Within the Bethe-Salpeter equation (on r2SCAN's bands, from G0W0's gap), KH4ClF4 (P4/nbm, #125) is found to have a computed lowest dipole-allowed excitonic transition energy (using the G_0W_0 gap) of 8.35 eV.